Calculated properties

Crystal & System & Method & Remark & Result \\
\hline
adsorbate-free anatase TiO$_{2}$(101) & ordered monolayer of the phosphonic acid C10H6F17O3P (R-PO(OH)2 → RPO3H* + H*, R = 1H,1H,2H,2H-perfluorodecyl, H* on a surface anion) & r²SCAN+rVV10 on rev-vdW-DF2 geometries & this kind of calculation missed its lab check & grafting density σ with minimum energy per molecule (σ = 2.07, 2.58 or 3.45) 2.58 molecules/nm² \\
bare Ru(0001) substrate & ordered monolayer of the phosphonic acid C6H7O3P (R-PO(OH)2 → RPO3* + H2, R = phenyl) & BEEF-vdW on rev-vdW-DF2 geometries & this kind of calculation missed its lab check & grafting density σ with minimum energy per molecule (σ = 3.17, 3.97 or 4.54) 3.97 molecules/nm² \\
adsorbate-free TiN(100) & ordered monolayer of the phosphonic acid C18H39O3P (R-PO(OH)2 → RPO3* + H2, R = octadecyl) & r²SCAN+rVV10 on rev-vdW-DF2 geometries & this kind of calculation missed its lab check; at one density or more, includes a rearrangement of the surface & grafting density σ with minimum energy per molecule (σ = 3.2, 3.74 or 4.48) 3.20 molecules/nm² \\
hydroxylated α-cristobalite SiO$_{2}$(101) with 4.9 OH/nm² as single silanols & ordered monolayer of the silanetriol C7H10O3Si (O-H* + R-Si(OH)3 → O-Si(OH)2R* + H2O, R = benzyl) & rev-vdW-DF2 & this kind of calculation missed its lab check; the silanes aren't cross-linked & packing density with the lower energy per molecule (2.45 vs. 4.9) 2.45 molecules/nm² \\